We ran DFT-LDA on a ZrTiSi2(010) slab in Pmc21 (15.4 Å thick film) and found that its average DOS within approximately ±0.2 eV of the Fermi level is 0.636 states/eV per atom.

When a slab model of the (010) surface of PdNiGeSi (~12 Å thick, indexed on the ordered crystal's axes, outermost Ge replaced by V) is calculated with GGA-PBE, the average DOS within approximately ±0.2 eV of the Fermi level is 0.603 states/eV per atom, the spin polarization P close to the Fermi level is 20.27 % and the maximum spin magnetic moment on a single atom is 2.126 μB.